Ag3Pd5 [C2/m], C2/m order with 54% unlike pairs
functional: MACE-MPA-0 (machine-learned potential)
energy relative to the Imm2 order: 2.108 meV/atom